Simulation summary

Crystal & Case & Functional & Remark & Result \\
\hline
SiO$_{2}$ (amorphous, dried, strained exposed Si, 1.4 free OH/nm²) & reaction O-H* + Hf(MeCp)2Me(OMe) → O-Hf(MeCp)2Me* + MeOH (Hf(MeCp)2Me(OMe) = methoxo(methyl)bis(methylcyclopentadienyl)hafnium), 1.45 nm² cell & r²SCAN+rVV10 & one patch of a glass that a learned potential made; the slab has a lower form & Bader charge of the reacting H atom at the transition state 0.64 e; Bader charge of the reacting Hf atom at the transition state 2.28 e \\
amorphous Si$_{3}$N$_{4}$, surface groups: 4.3 NH$_{2}$/nm² + 4.3 NH/nm² & reaction N-H* + MoCl5 → N-MoCl4* + HCl at a full inhibitor layer of phenol (bound by phenol → C6H5O* + H*; 1.7 per nm²), 1.16 nm² cell & r²SCAN+rVV10 & one patch of a glass that a learned potential made; the slab has a lower form & Bader charge of the reacting H atom at the transition state 0.38 e; Bader charge of the reacting Mo atom at the transition state 2.11 e; Bader charge of the reacting Cl atom at the transition state -0.46 e \\
amorphous MoO3 with 4.1 OH per nm² (a model of molybdenum's native oxide) & reaction [C4H9O3P]H* + Ru(EtCp)2 → [C4H9O3P]Ru(EtCp)* + EtCpH (Ru(EtCp)2 = bis(ethylcyclopentadienyl)ruthenium) at a full inhibitor layer of butylphosphonic acid (bound by BuPO3H2 + OH* → PC4H10O3* + H2O; 3.4 per nm²), 1.46 nm² cell & r²SCAN+rVV10 & its electronic state is in doubt; may be too low, as electrons probably enter the slab's coarsely sampled conduction band; one patch of a glass that a learned potential made & Bader charge of the reacting H atom at the transition state 0.46 e; Bader charge of the reacting Ru atom at the transition state 0.85 e; Bader charge of the reacting C atom at the transition state -0.18 e \\
Ru(0001) + (2×2)-O_hcp at θ = 1/4 & reaction [C6H6N]H* + Ru(EtCp)2 → [C6H6N]Ru(EtCp)* + EtCpH (Ru(EtCp)2 = bis(ethylcyclopentadienyl)ruthenium) at a full inhibitor layer of aniline (bound by aniline → C6H6N* + ½ H2; 4.0 per nm²), less one molecule per cell,, 1.76 nm² cell & r²SCAN+rVV10 & - & Bader charge of the reacting H atom at the transition state 0.31 e; Bader charge of the reacting N atom at the transition state -1.12 e; Bader charge of the reacting Ru atom at the transition state 0.78 e; Bader charge of the reacting C atom at the transition state -0.17 e \\
amorphous HfO2 with 6.7 OH per nm² & reaction O-H* + HfCl4 → O-HfCl3* + HCl at a full inhibitor layer of benzotriazole (bound by benzotriazole + OH* → C6H4N3* + H2O; 4.2 per nm²), less one molecule per cell,, 1.19 nm² cell & r²SCAN+rVV10 & an unconfirmed saddle; one patch of a glass that a learned potential made & Bader charge of the reacting H atom at the transition state 0.44 e; Bader charge of the reacting Hf atom at the transition state 2.54 e; Bader charge of the reacting Cl atom at the transition state -0.44 e \\
m-ZrO$_{2}$($\bar{1}$11) hydroxylated with 4.5 bridging OH nm⁻² & reaction O-H* + MoCl5 → O-MoCl4* + HCl at a full inhibitor layer of trimethoxy(propyl)silane (bound by Si(nPr)(OMe)3 + H* → SiC5H13O2* + CH4O; 2.3 per nm²), less one molecule per cell,, 1.33 nm² cell & r²SCAN+rVV10 & other bonds change too & Bader charge of the reacting H atom at the transition state 0.59 e; Bader charge of the reacting Mo atom at the transition state 2.23 e; Bader charge of the reacting Cl atom at the transition state -0.70 e \\
bare W(110) & reaction [C7H17NO2Si]H* + Hf(NMe2)4 → [C7H17NO2Si]Hf(NMe2)3* + HNMe2 (Hf(NMe2)4 = tetrakis(dimethylamido)hafnium) at a full inhibitor layer of (3-aminopropyl)triethoxysilane (bound by APTES → SiC7H18NO2* + C2H5O*; 1.3 per nm²), 1.48 nm² cell & r²SCAN+rVV10 & the reference layer relaxed to a lower form & Bader charge of the reacting H atom at the transition state 0.47 e; Bader charge of the reacting Hf atom at the transition state 2.47 e \\